First-principles data

[PET-OMAD-S (machine-learned potential)] tetragonal In3NSb2 (#119): lowest optical phonon at the zone centre (negative if imaginary) = 23.59 cm⁻¹
[MACE-MPA-0 (machine-learned potential)] PtZn3 (P-6m2): lowest optical phonon at the zone centre (negative if imaginary) = 60.22 cm⁻¹